Computed values

A15 GeMo3 (Pm-3n, #223), neutral C in an interstitial position, 32-atom supercell by LDA -> density of states within about 0.4 eV of the Fermi level 0.513 states/eV per atom
CGe6Si5 (Pmm2, #25), In atom occupying a Si lattice site (site 2 of 5), 1/20 substitution by r²SCAN -> density of states within about 0.4 eV of the Fermi level 0.091 states/eV per atom
titanium nickel silicide (TiNi2Si3) (I4/mmm, #139), Cu atom occupying a Ni lattice site (5-fold site), 1/16 substitution by r²SCAN+rVV10 -> density of states within about 0.4 eV of the Fermi level 0.430 states/eV per atom
titanium rhodium zinc germanide (TiRh4Zn2Ge) (P4/mmm, #123), Si atom occupying a Ge lattice site, 1/4 substitution by PBEsol -> density of states within about 0.4 eV of the Fermi level 0.336 states/eV per atom
Sr2Ga3 (Fdd2), Sn substituting for Ga (10-fold site), 1 in 18 by HSEsol -> density of states within about 0.4 eV of the Fermi level 0.380 states/eV per atom
palladium telluride (Pd3Te2) (Cmcm, #63), Pt atom occupying a Pd lattice site (9-fold site), dopant: Pt, 8.33% by r²SCAN -> density of states within about 0.4 eV of the Fermi level 0.525 states/eV per atom
C15 Co2Ti by PBEsol+SOC -> density of states within about 0.4 eV of the Fermi level 1.415 states/eV per atom
Ge2SbSc4 (I-42d, #122), Si atom occupying a Ge lattice site, 1/8 substitution by HSE03 -> density of states within about 0.4 eV of the Fermi level 0.679 states/eV per atom
Cu-Al compound Cu5Al4 (I4/mmm, #139), Pd atom occupying a Cu lattice site (next to 4 Al and 8 Cu), 1/15 substitution by r²SCAN -> density of states within about 0.4 eV of the Fermi level 0.237 states/eV per atom
Hf4Cu4Ge2Si2Bi3Sb (Fmm2) by LDA -> density of states within about 0.4 eV of the Fermi level 0.291 states/eV per atom
Ba-Ru-Ir-Ga compound Ba2RuIrGa6 (Fm-3m, #225), Pd atom occupying a Ru lattice site, 1/4 substitution by HSE06 -> density of states within about 0.4 eV of the Fermi level 0.245 states/eV per atom
Hf2Ti3VN6 (Pm) by r²SCAN+rVV10 -> density of states within about 0.4 eV of the Fermi level 0.396 states/eV per atom, spin polarisation near the Fermi level 9.26 %, largest spin moment on one atom 1.784 μB
Fe3O3S2Sr2 (Pbam, #55), Bi atom occupying a S lattice site, 1/8 substitution by r²SCAN -> density of states within about 0.4 eV of the Fermi level 0.228 states/eV per atom, spin polarisation near the Fermi level -58.35 %, net spin moment of the cell 47 μB, largest spin moment on one atom 3.514 μB
Nb5Mo4Al (P4/mmm), neutral C interstitial, 40-atom cell by HSE06 -> density of states within about 0.4 eV of the Fermi level 0.524 states/eV per atom
Nb-Mn-Ru-Ir compound Nb4MnRuIr6 (C2/m, #12) by vdW-DF -> density of states within about 0.4 eV of the Fermi level 0.642 states/eV per atom, spin polarisation near the Fermi level -12.27 %, largest spin moment on one atom 2.357 μB
Ti-Pt-Sn compound Ti6PtSn2 (P-62m, #189) by LDA -> density of states within about 0.4 eV of the Fermi level 1.114 states/eV per atom
WTiMo2S8 (Pmm2) by vdW-DF-cx -> density of states within about 0.4 eV of the Fermi level 0.313 states/eV per atom
TaMo3Se6Te2 (Cm), neutral Te-on-Mo antisite (site 1 of 3), 24-atom cell by r²SCAN (remark: doubtful: the average over energy may be far from the value at the Fermi level itself, and can even change the other way) -> density of states within about 0.4 eV of the Fermi level 0.221 states/eV per atom
Ti2C (P-3m1), neutral C interstitial, 27-atom cell by r²SCAN -> density of states within about 0.4 eV of the Fermi level 0.643 states/eV per atom
VRu2Ga (P42/mmc) by MS2 -> density of states within about 0.4 eV of the Fermi level 0.347 states/eV per atom
calcium yttrium scandium selenide (CaYSc2Se4) (P2/m, #10) by PBEsol -> density of states within about 0.4 eV of the Fermi level 0.488 states/eV per atom
hafnium tungsten titanium oxide (Hf2WTiO8) (Imm2, #44) by r²SCAN (remark: doubtful) -> density of states within about 0.4 eV of the Fermi level 0.223 states/eV per atom, spin polarisation near the Fermi level 94.22 %
Pt-Ag compound Pt7Ag5 (Cm, #8), Zn atom occupying a Pt lattice site (site 5 of 7), 1/21 substitution by PBEsol -> density of states within about 0.4 eV of the Fermi level 0.788 states/eV per atom
lanthanum platinum oxide (LaPtO4) (P-1, #2) by r²SCAN -> density of states within about 0.4 eV of the Fermi level 0.542 states/eV per atom
Cu-Zn-Al compound Cu3ZnAl2 (Imma, #74), neutral antisite Zn on the Cu sublattice (14-fold site), 24-atom supercell by r²SCAN+D3(BJ) -> density of states within about 0.4 eV of the Fermi level 0.192 states/eV per atom
L12 Pt3V, Mn atom occupying a vanadium lattice site, 1/8 substitution by PBEsol -> density of states within about 0.4 eV of the Fermi level 0.949 states/eV per atom, spin polarisation near the Fermi level 57.81 %, net spin moment of the cell 12.29 μB, largest spin moment on one atom 3.930 μB
U-Ni-Al compound UNi4Al (F-43m, #216), neutral antisite Ni on the Al sublattice, 24-atom supercell by r²SCAN+rVV10 -> density of states within about 0.4 eV of the Fermi level 1.222 states/eV per atom
Mg-Y-Ag compound MgYAg6 (C2/m, #12) by HSE06 -> density of states within about 0.4 eV of the Fermi level 0.333 states/eV per atom
MoCu2Al6 (P-3m1) by mBEEF -> density of states within about 0.4 eV of the Fermi level 0.384 states/eV per atom
CGaTi2 MAX phase by MS1 -> density of states within about 0.4 eV of the Fermi level 0.357 states/eV per atom
ordered LaCoGe0.5Si0.5 (P4mm, #99) by r²SCAN -> density of states within about 0.4 eV of the Fermi level 0.670 states/eV per atom, spin polarisation near the Fermi level 4.60 %, largest spin moment on one atom 0.739 μB
Rh-Pt-Al compound RhPt3Al4 (R3, #146), Ir atom occupying a Pt lattice site, 1/12 substitution by MS1 -> density of states within about 0.4 eV of the Fermi level 0.431 states/eV per atom